Formula & System & Theory & Remark & Isotropic component of the aluminum-27 hyperfine interaction [MHz] & Axial part b of the aluminum-27 hyperfine interaction (A∥ = A$_{iso}$ + 2b) [MHz] \\
\hline
sapphire (aluminum oxide) & pair made of Al-site Ca and Al-site Hf, charge +1, spin 1/2, about C1 symmetry, nucleus: Al with 6 O at 1.79 to 2.18 Å, 2.18 Å from the atom with the most spin & DD-PBE0 on HSE06 geometries & the isotropic part lacks core polarization & -25.5 & 0.57 \\